Calculated properties

Crystal, Space group, Case, Method, Computed band gap [eV]
rhombohedral BaBi₂Al₂O₇, "R32, No. 155", -3% uniaxial strain along [0001], M06-2X, 7.33
monoclinic C₂₆H₁₀F₄S₄, "P2₁/c, No. 14", at 1.5 GPa, RS-DDH, 3.19
tetragonal Nb₄Al₃, "I4/mmm, No. 139", +1.5% biaxial strain in the (001) plane, r²SCAN, 0.00
Zr7Cr6, R-3m, -, mTASK, 0.00